DFT results

Within r2SCAN meta-GGA, YPdF6 (P-1, triclinic) is found to have a largest spin moment within a sphere of 0.63 μB.

Within r2SCAN meta-GGA, YV2Ru2 (I4/mmm) is found to have a largest spin moment within a sphere of 0.53 μB.